NaSb(PO4)2 [C2/m, #12]; r2SCAN; ΔE(VB1–VB2) 0.46 eV